Simulation summary

With r²SCAN+rVV10+SOC, we obtain for a (010) slab of beta-silver gallate (slab thickness = 10.6 Å) an ionisation energy of 6.01 eV.
Calculations on Cr substituting for Ta in alpha-Ta2C (space group P-3m1) (1 in 18) with HSE06 (remark: doubtful: it includes the strain energy of another functional's geometry) yield a substitutional energy of 3.13 eV.
Calculations on WFePt2 (space group P4/mmm) with EAM (force field) yield a lowest zone-centre optic mode frequency (negative when imaginary) of 69.21 1/cm.
Calculations on ZnGa<sub>2</sub>SnN<sub>4</sub> (space group Pmm2) with MACE-MPA-0 (machine-learned potential) yield an atomic volume of 12.9 Å3/atom.
Calculations on Ag2HgI2Se (space group Cmc21) with PET-OMat-S (machine-learned potential) yield an elastic Debye temperature θ<sub>D</sub> of 97.95 K.
With HSE06, we obtain for BaSnS<sub>3</sub> (space group Pnma) a calculated band gap of 1.77 eV.
Calculations on tungsten hemicarbide (W<sub>2</sub>C) (space group P-31m) with PBEsol yield an electronic DOS in a window of about ±0.4 eV centered on the Fermi energy of 0.547 states/eV per atom.
With PBEsol, we obtain for a (11-20) slab of HfZrB<sub>4</sub> (space group P6/mmm) (slab thickness = 7.9 Å) an electronic DOS in a window of about ±0.2 eV centered on the Fermi energy of 0.447 states/eV per atom.
With PBEsol, we obtain for CoPt<sub>3</sub>Cu<sub>2</sub> (space group Pmm2) an electronic DOS in a window of about ±0.4 eV centered on the Fermi energy of 1.030 states/eV per atom, a near-E<sub>F</sub> spin polarization of -33.94 % and a highest spin magnetic moment among all atomic sites of 1.811 μB.
Calculations on Te incorporated on the Se sublattice (TeSe) (next to 1 Pt and 2 Ti) in TiPtS<sub>2</sub>Se<sub>2</sub> (space group Pm) (site fraction 1/8) with HSE06 yield a calculated widest gap in the density of states around E<sub>F</sub> of 0.840 eV and a calculated E<sub>gap</sub> (HOMO-LUMO) of 0.840 eV.
With PET-OMat-S (machine-learned potential), we obtain for Ta<sub>4</sub>TiRu<sub>7</sub> (space group P3m1) (remark: doubtful: the cell and its end members may not have kept one structure) an energy relative to the composition-weighted average of Ti<sub>5</sub>Ru<sub>7</sub> and Ta<sub>5</sub>Ru<sub>7</sub> in their P-3m1 forms of 7.254 meV atom⁻¹.
Calculations on CoAuIn3 (space group P3m1) with r²SCAN+rVV10 yield an atomic volume of 19.2 Å3/atom.